Computed values

CoCuSn4 intermetallic [P4/mmm] was studied in PBEsol (remark: without LO-TO splitting), where its top optical phonon equals 187 cm⁻¹.

Ga2InBAs4 [R3m] was studied in PBEsol (remark: without LO-TO splitting), where its top optical phonon equals 613 cm⁻¹.

In4GaP5 (indium gallium phosphide) [I-4m2] was studied in SevenNet-0 (machine-learned potential) (remark: without LO-TO splitting), where its top optical phonon equals 317 cm⁻¹.

CsTiTe2 (cesium titanium telluride) [C2/c] was studied in PBEsol (remark: without LO-TO splitting), where its top optical phonon equals 300 cm⁻¹.